- non-defective Si–O bond near the interface of amorphous SiO$_2$ on the β-Ga$_2$O$_3$(-201) surface, 1.7 Å into the amorphous SiO2 from interface 1, total charge 0, reaction: Si-O + a free H atom → Si• + H-O: RPBE (remark: one path at one site in one model; the bonds that change differ from those named; an end point may not be fully relaxed; a higher saddle may be missing; more than one step, with one saddle converged; not checked against measurements) saddle-point energy relative to the neutral site and a free H atom 1.06 eV